Simulation summary

[HSE06 on r2SCAN geometries] InGaZnO4 in a low-density amorphous state at 4.75 g/cm³, In atom (neighbours O at 2.11, 2.14, 2.32, 2.43 and 2.56 Å; H at 1.79 Å; nearest metal Ga at 3.01 Å; 1.79 Å from the defect) at interstitial H (charge -1; as H on metal; nearest metals In at 1.8 Å, Ga at 2.8 Å, In at 3.1 Å, In at 3.1 Å and Zn at 3.2 Å) (remark: such values missed their lab check, which had only other elements; a learned potential made the glass; usually not the lowest form at this charge): ¹¹⁵In C_Q = 445 MHz, quadrupolar asymmetry parameter η_Q = 0.79